Calculated properties

1. Al [Fm-3m], N-N pair (interstitial N), 108-site supercell: r²SCAN N–N distance in the lowest-energy configuration found 2.84 angstrom
2. encounter complex of PtCl2(CO) and N2H4 en route to the oxidative-addition product Pt(NH2)2Cl2(CO) in the gas phase, singlet spin state: ωB97X-D3(BJ) scissile N–N bond distance 1.45 angstrom, Mayer BO for the N-N bond that undergoes cleavage 1.06, r(Pt–N) for the shorter of the bonds formed in the reaction 2.07 angstrom, Mayer BO of the shorter Pt-N bond created by the reaction 0.56, Pt-N distance, longer of the reaction's new bonds 3.01 angstrom, Pt–N bond order (Mayer) for the longer of the bonds formed in the reaction 0.05
3. encounter complex of Pt(CH3)2 and N2H4 en route to the oxidative-addition product Pt(CH3)2(NH2)2 in the gas phase, singlet spin state: ωB97X-D3(BJ) scissile N–N bond distance 1.43 angstrom, Mayer BO for the N-N bond that undergoes cleavage 1.05, r(Pt–N) for the shorter of the bonds formed in the reaction 2.20 angstrom, Mayer BO of the shorter Pt-N bond created by the reaction 0.36, Pt-N distance, longer of the reaction's new bonds 3.06 angstrom, Pt–N bond order (Mayer) for the longer of the bonds formed in the reaction 0.00
4. the gas-phase oxidative addition RhCl(CO)2 + N2H4 → Rh(NH2)2Cl(CO)2: ωB97X-D3(BJ) N–N distance of the broken bond in the product 3.11 angstrom, MBO(N···N) in the product, broken bond 0.07, Rh-N distance (shorter new bond in the product) 1.92 Å, Rh-N Mayer bond order (shorter new bond in the product) 1.04, Rh-N distance (longer new bond in the product) 2.01 Å, Rh-N Mayer bond order (longer new bond in the product) 1.05
5. intermediate complex in the gas-phase oxidative addition reaction of Pt(CH3)2 with N2H4 yielding Pt(CH3)2(NH2)2, singlet state, old and new bonds both present: ωB97X-D3(BJ) scissile N–N bond distance 1.44 angstrom, Mayer BO for the N-N bond that undergoes cleavage 0.99, Pt–N distance (bond formed in the reaction) 2.27 angstrom, Mayer bond order of the new Pt–N bond made by the reaction 0.21
6. vapor-phase conversion of W(CO)5 into W(NH2)2(CO)5 via N2H4 oxidative addition: ωB97X-D3(BJ) (remark: a species has a lower, rearranged form) N–N distance of the broken bond in the product 4.07 angstrom, MBO(N···N) in the product, broken bond 0.04, distance between the newly bonded W and N atoms in the product 2.12 angstrom, Mayer's bond order for the new tungsten-nitrogen bond in the reaction product 0.81, partial charge on the product's tungsten atom (Hirshfeld scheme) 0.20 e
7. the gas-phase oxidative addition Rh(acac)(CO) + N2H4 → Rh(acac)(NH2)2(CO), acac: acetylacetonate: ωB97X-D3(BJ) N–N distance of the broken bond in the product 3.15 angstrom, MBO(N···N) in the product, broken bond 0.07, Rh-N distance (shorter new bond in the product) 1.93 Å, Rh-N Mayer bond order (shorter new bond in the product) 1.11, Rh-N distance (longer new bond in the product) 1.98 Å, Rh-N Mayer bond order (longer new bond in the product) 1.09